compound, space group, functional, remark, result
Y2SO6, I-42m, r2SCAN meta-GGA, doubtful, harmonic average of the effective mass of holes over crystal directions 2.061 mₑ
Mn2Al2Si, P-3m1, HSE06 hybrid DFT, doubtful, lowest ω_opt(Γ) (< 0 if imaginary) 147.5 cm⁻¹